compound & symmetry & theory & mixing energy relative to SrBi$_2$ZrO$_6$ and SrLa$_2$ZrO$_6$ in the R3 structure [meV per atom] \\
\hline
SrLaBiZrO$_6$ & R3, no. 146 & hybrid DFT (HSE06) & -10.06 \\